Calculated properties

RbK2Au3As2 in R-3m by r2SCAN+rVV10 => nearest neighbours (Au–As) 2.51 Å, nearest neighbours (K–As) 3.28 Å, nearest neighbours (Rb–Au) 3.82 Å
BaNiSi3 in Cmcm by DFT (r2SCAN) => mean Bader charge (Ba) 1.19 e, mean Bader charge (Ni) -0.65 e, mean Bader charge (Si) -0.18 e
Ba-Rh-Pt-Ag compound Ba6RhPt2Ag in R3, no. 146 by DFT (r2SCAN) => elastic constant (C15) 1.8 GPa
Mg-Rh compound MgRh7 in Fm-3m, no. 225 by DFT (r2SCAN) => field gradient Vzz (Mg) 0.00 ×10²¹ V/m²
Ti6NbMo2 in P-3m1 by DFT (r2SCAN) => formation energy 0.0 eV/atom
La6Sn2ON in Fm-3m, no. 225 by r2SCAN+rVV10 => colour CIELAB (L*) 74, colour CIELAB (a*) -2, colour CIELAB (b*) 5, colour CIELAB (C*) 5
Ba2InAsS5 in Cmc21 by r2SCAN+rVV10 => mean Bader basin volume (Ba) 25.7 Å³, mean Bader basin volume (As) 17.3 Å³, mean Bader basin volume (In) 17.9 Å³, mean Bader basin volume (S) 29.0 Å³
W-Pd-Ag compound WPd5Ag2 in I4/mmm, no. 139 by DFT (r2SCAN) => colour CIELAB (L*) 85, colour CIELAB (a*) -2, colour CIELAB (b*) 1, colour CIELAB (C*) 2